Simulation summary

Task: estimate the RPBE on rescaled r²SCAN geometries result for a free-standing 0.62 nm thick (111) film of Cu [Fm-3m] (3 atomic planes, ordered array of 9 H adatoms per nm² on the upper surface) (remark: not checked against measurements).
Answer: adsorption energy per H atom (against ½ H2, negative if bound, without zero-point energy) -0.04 eV